Q: What does HSE06 on r2SCAN geometries give for an H atom (of a hydroxyl; nearest O at 0.978 and 1.86 Å; its O has Zn at 2.06 Å (which has 4 O), In at 2.11 Å (5 O), Zn at 2.26 Å (5 O)) at interstitial H (charge +1; as a hydroxyl; nearest metals Zn at 2.2 Å, Ga at 2.4 Å, Zn at 2.6 Å, Zn at 2.7 Å and In at 2.7 Å) in amorphous InGaZnO4 quenched at 270 K/ps (remark: such values missed their lab check, which had only other elements; a learned potential made the glass)?
A: The ²H C_Q is 0.248 MHz and the η_Q is 0.13.